Calculated properties

A Naᵢ center in cubic TiSrO₃ (Pm3̄m) was studied in HSE06 + a hydrogenic model with r2SCAN's band mass (remark: a lower state may be missing; the host's gap is unsure; this method missed its lab check), where its transition level above valence band (+1/0) equals 3.33 eV and its transition level below conduction band (+1/0) equals 0.00 eV.
Within DFT-HSE06, Y on Mo's site in 2H-MoSe2 (P63/mmc) (remark: the carriers may be the host's own; not checked against measurements) is found to have a transition level above valence band (0/-1) of 0.29 eV, a transition level below conduction band (0/-1) of 1.12 eV, a transition level above valence band (-1/-2) of 0.77 eV and a transition level below conduction band (-1/-2) of 0.65 eV.
Within HISS, the Hᵢ–B_Si center in low quartz (SiO₂) (M_tot = 1 μ_B at q = -1, M_tot = 0 μ_B at q = -2) (remark: one charge is never the lowest (negative U); it has rearranged away from the named sites; the pair isn't bound at some charges; this method missed its lab check) is found to have a transition level above valence band (-1/-2) of 6.33 eV and a transition level below conduction band (-1/-2) of 2.65 eV.
A S_N center in α-Si₃N₄ (6c site, 3-fold coordinated by silicon, average site–Si distance 1.73 Å) was studied in r2SCAN with HSE06 band edges (remark: a charge may not be stable; the host's gap may be too narrow; this method missed its lab check), where its transition level above valence band (-1/-2) equals 5.21 eV and its transition level below conduction band (-1/-2) equals 0.92 eV.
Within DFT-HSE06, C on Se's site in free-standing monolayer MoSSe (Janus 2H) (remark: such values missed their lab check) is found to have a transition level above valence band (+1/0) of -0.20 eV, a transition level below conduction band (+1/0) of 2.31 eV, a transition level relative to the vacuum level (+1/0) of -6.27 eV, a transition level above valence band (0/-1) of 1.48 eV, a transition level below conduction band (0/-1) of 0.63 eV and a transition level relative to the vacuum level (0/-1) of -4.59 eV.
A Clᵢ center in zinc-blende GaSb (F4̄3m) was studied in DFT-HSE06 (remark: an unsure finite-size correction; a lower state may be missing; not converged with the cell's size; spin-orbit coupling matters here, and is left out; this method missed its lab check), where its transition level above valence band (+1/-1) equals 0.44 eV and its transition level below conduction band (+1/-1) equals 0.44 eV.
interstitial O in amorphous In-Ga-Zn oxide (In:Ga:Zn = 3:2:1) (at a site where it rests at charge 0 as a peroxide ion, with O bonded to In at 2.35 Å, In at 2.38 Å, In at 2.44 Å, and O bonded to In at 2.13 Å, In at 2.17 Å, In at 2.43 Å) was studied in DFT-HSE06 (remark: a learned potential made the glass; not checked against measurements, and a related check on crystals missed; one site in one model), where its transition level above valence band (0/-2) equals 1.34 eV.
A Nb_Te center in α-TeO₂ (P4₁2₁2) was studied in G0W0@r2SCAN + r2SCAN relaxation energies (remark: less sure for a partly filled d or f shell; the host's gap may be too narrow; not converged with the cell's size; not checked against measurements), where its transition level above valence band (+1/-1) equals 2.79 eV.
Within rev-vdW-DF2, free-standing ML MoSi₂N₄ with O incorporated on an interior N lattice site (remark: a shallow level, mostly set by the cell's size; depends on the cell's size; such values missed their lab check) is found to have a transition level above valence band (+1/0) of 1.37 eV, a transition level below conduction band (+1/0) of 0.40 eV and a transition level relative to the vacuum level (+1/0) of -4.21 eV.
Within DFT-r2SCAN, a Ptᵢ center in 4H-SiC (P6₃mc) (M_tot = 0 μ_B at q = 0, M_tot = 1 μ_B at q = -1) (remark: this method missed its lab check) is found to have a transition level above valence band (0/-1) of 2.33 eV and a transition level below conduction band (0/-1) of 0.28 eV.
A Pdᵢ center in rock-salt MgO was studied in G0W0@r2SCAN + r2SCAN relaxation energies (remark: a lower state may be missing; less sure for a partly filled d or f shell; an unsure finite-size correction; the host's gap may be too narrow; not converged with the cell's size; not checked against measurements), where its transition level above valence band (+3/+2) equals 0.69 eV.
interstitial W inside the layer in free-standing monolayer 2H-WSe2 was studied in r2SCAN+rVV10+SOC (remark: such values missed their lab check), where its transition level above valence band (+2/+1) equals -0.70 eV, its transition level below conduction band (+2/+1) equals 2.11 eV and its transition level relative to the vacuum level (+2/+1) equals -5.79 eV.
Within DFT-r2SCAN, a vacancy of N next to interstitial H in wurtzite GaN (P63mc) (net spin 0 μB at charge +2 and 1 μB at charge +1) (remark: one charge is never the lowest (negative U); this method missed its lab check) is found to have a transition level above valence band (+2/+1) of 1.87 eV and a transition level below conduction band (+2/+1) of 0.49 eV.
Within DFT-HSE06, S on Si's site next to interstitial H in diamond cubic Si (Fd-3m) (net spin 0 μB at charge +1 and 1 μB at charge 0) (remark: depends on the cell's size) is found to have a transition level above valence band (+1/0) of 1.10 eV and a transition level below conduction band (+1/0) of 0.04 eV.
an extra Mo atom in organosilicate glass (SiCOH), CH₂ bridge fraction 25% (averaged over cells with only the lowest-energy site of each counted) was studied in PBEsol on r2SCAN geometries (remark: not checked against measurements; the glass is a bond-switching model; inside a band), where its transition level above valence band (+3/+2) equals -0.51 eV.
Within DD-RSH-CAM, Ta on Al's site in zinc-blende AlP (F-43m) (remark: spin-orbit coupling matters here, and is left out; less sure for a partly filled d or f shell) is found to have a transition level above valence band (+2/+1) of 0.77 eV, a transition level below conduction band (+2/+1) of 1.72 eV, a transition level above valence band (+1/0) of 1.39 eV and a transition level below conduction band (+1/0) of 1.10 eV.
A Mgᵢ center in Al₅Y₃O₁₂ garnet was studied in DFT-HSE06 (remark: a lower state may be missing; the host's gap may be too narrow; this method missed its lab check), where its transition level above valence band (+2/+1) equals 5.63 eV and its transition level below conduction band (+2/+1) equals 0.66 eV.
Within G0W0@r2SCAN + r2SCAN relaxation energies, a Pt_Ga center in β-Ga₂O₃ (C2/m) (4i lattice site, nearest-neighbour shell of 6 O atoms, mean separation 2.00 Å) (remark: spin-orbit coupling matters here, and is left out; less sure for a partly filled d or f shell; the carriers may be the host's own; a charge may not be stable; the host's gap may be too narrow; not converged with the cell's size; not checked against measurements) is found to have a transition level above valence band (+2/+1) of 0.22 eV.
A Cᵢ center in ferroelectric TaLiO₃ (R3c) was studied in DFT-HSE06 (remark: a lower state may be missing; a charge may not be stable; the host's gap is unsure; this method missed its lab check), where its transition level above valence band (0/-1) equals 4.31 eV, its transition level below conduction band (0/-1) equals 1.18 eV, its transition level above valence band (-1/-2) equals 4.47 eV and its transition level below conduction band (-1/-2) equals 1.02 eV.
Within DFT-r2SCAN, a Re_Ga center in ZnGaInO₄ (P2/m) (ordered cations, spin moment of 1 μB in the +3 charge state and 2 μB in the +2 charge state) (remark: this method missed its lab check) is found to have a transition level above valence band (+3/+2) of 0.45 eV and a transition level below conduction band (+3/+2) of 1.34 eV.
an adatom of Cl on free-standing monolayer SnS (puckered) was studied in r2SCAN+rVV10+SOC (remark: such values missed their lab check), where its transition level above valence band (+1/-1) equals 0.60 eV, its transition level below conduction band (+1/-1) equals 1.18 eV and its transition level relative to the vacuum level (+1/-1) equals -4.36 eV.
Within DFT-r2SCAN, Nb on Hf's site in monoclinic HfO2 (P21/c) (net spin 1 μB at charge 0 and 2 μB at charge -1) (remark: this method missed its lab check) is found to have a transition level above valence band (0/-1) of 3.76 eV and a transition level below conduction band (0/-1) of 0.83 eV.
Within r2SCAN+rVV10 with HSE06 band edges, a Bᵢ center in monoclinic As₂Se₃ (P2₁/c) (remark: a charge may not be stable; a lower state may be missing) is found to have a transition level above valence band (+3/+1) of 0.19 eV and a transition level below conduction band (+3/+1) of 1.81 eV.
Within r2SCAN+rVV10+SOC, SH on Te's site in free-standing monolayer 2H-MoTe2 (remark: such values missed their lab check) is found to have a transition level above valence band (-1/-2) of 1.68 eV, a transition level below conduction band (-1/-2) of -0.64 eV and a transition level relative to the vacuum level (-1/-2) of -3.26 eV.
Zr on Ga's site in zinc-blende GaAs (F-43m) was studied in DFT-HSE06 (remark: spin-orbit coupling matters here, and is left out; less sure for a partly filled d or f shell; this method missed its lab check), where its transition level above valence band (+1/0) equals 1.05 eV and its transition level below conduction band (+1/0) equals 0.31 eV.
Al on C's site next to B on C's site in C (Fd-3m) (in its lowest form at each charge) was studied in DD-r2SCAN, where its transition level above valence band (+1/0) equals 0.14 eV, its pressure coefficient of the transition level's height above the valence band (+1/0) equals 2 meV/GPa and its pressure coefficient of the transition level's depth below the conduction band (+1/0) equals 4 meV/GPa.
Al_Mo point defect in suspended monolayer 2H-MoS₂ was studied in dielectric-dependent range-separated hybrid r2SCAN (remark: such values missed their lab check), where its transition level above valence band (+1/0) equals 0.33 eV, its transition level below conduction band (+1/0) equals 2.42 eV, its transition level relative to the vacuum level (+1/0) equals -6.32 eV, its transition level above valence band (0/-1) equals 1.55 eV, its transition level below conduction band (0/-1) equals 1.20 eV and its transition level relative to the vacuum level (0/-1) equals -5.11 eV.
N_O in amorphous In-Ga-Zn-O (In:Ga:Zn = 2:2:1) (parent site O, CN = 3: Ga (1.86 Å), In (2.09 Å), In (2.23 Å)) was studied in DFT-r2SCAN (remark: a learned potential made the glass; not checked against measurements, and a related check on crystals missed; one site in one model; includes a lasting rearrangement of the glass), where its transition level above valence band (+1/-1) equals 0.83 eV.
Within PBEsol on r2SCAN geometries, an extra Ru atom in organosilicate glass (SiCOH), CH₂ bridge fraction 25% (averaged over cells with only the lowest-energy site of each counted) (remark: not checked against measurements; the glass is a bond-switching model) is found to have a transition level above valence band (+2/+1) of 0.23 eV.
A F_S center in 2H-WS₂ was studied in DFT-HSE06 (remark: this method missed its lab check), where its transition level above valence band (+1/0) equals 0.61 eV, its transition level below conduction band (+1/0) equals 0.98 eV, its transition level above valence band (0/-1) equals 1.35 eV and its transition level below conduction band (0/-1) equals 0.24 eV.
Interstitial B in alpha-GeTe (R3m) was studied in DFT-HSE06 (remark: a lower state may be missing; spin-orbit coupling matters here, and is left out; this method missed its lab check), where its transition level above valence band (0/-2) equals 0.28 eV and its transition level below conduction band (0/-2) equals 0.44 eV.
A F_O center in ZrO₂ (P4₂/nmc) was studied in DD-RSH-CAM (remark: this method missed its lab check), where its transition level above valence band (+1/-1) equals 6.05 eV and its transition level below conduction band (+1/-1) equals 0.62 eV.